When Zr₅Ni₂ (space group C2/c, No. 15) is calculated with r2SCAN+rVV10, the average volume per atom is 19.8 Å³ per atom.
When In₁₀AlGaP₁₂ (space group Cm, No. 8) is calculated with hybrid DFT (HSE06), the ΔH_mix relative to In₅AlP₆ (Pm) and In₅GaP₆ (Pm) is 0.148 meV per atom.